Computed values

When N on O's site next to Zn on In's site in bixbyite In2O3 (space group Ia-3) (charge +3, spin 1/2, on the In site with 6 O at a mean 2.19 Å, about C1 symmetry, nucleus: In with 6 O at 2.12 to 2.31 Å, 3.39 Å from the atom with the most spin) is calculated with DD-PBE0 on HSE06 geometries (remark: the isotropic part lacks core polarization), the indium-115 isotropic HFC constant is 44.0 MHz and the b(¹¹⁵In) (A∥ = a + 2b) is 4.89 MHz.
When a complex of a substitutional Hf impurity at the In site and a substitutional Li impurity at the Zn site (Hf_In–Li_Zn) in Ga1 In1 O4 Zn1 (space group P2/m, no. 10) (Ga and Zn ordered in rows, charge +1, spin 1/2, on the In site with 6 O at a mean 2.19 Å, about C1 symmetry, nucleus: In with 6 O at 2.16 to 2.23 Å, 4.63 Å from the atom with the most spin) is calculated with r2SCAN on HSE06 geometries (remark: the isotropic part lacks core polarization), the indium-115 isotropic HFC constant is -23.7 MHz and the b(¹¹⁵In) (A∥ = a + 2b) is 0.60 MHz.
We ran HSE on N on P's site next to a vacancy of In in zinc-blende InP (space group F-43m) (charge -2, spin 1/2, about Cs symmetry, nucleus: In with 4 P at 2.55 to 2.58 Å, 2.56 Å from the atom with the most spin, mean of 2 alike) (remark: the isotropic part lacks core polarization) and found that its indium-115 isotropic HFC constant is -90.8 MHz and its b(¹¹⁵In) (A∥ = a + 2b) is -2.46 MHz.